Calculated properties

Ba4GaAl5WO16 in I-4m2, temperature: 300 by Boltzmann equation in the hybrid HSE06 => mean width of the phonons, as a share of their frequency, at 300 K by the Boltzmann equation in HSE06 12.01 %
RbNaMgCl4 in Pnma, temperature: 300 by Boltzmann equation in the hybrid HSE06 => mean width of the phonons, as a share of their frequency, at 300 K by the Boltzmann equation in HSE06 10.92 %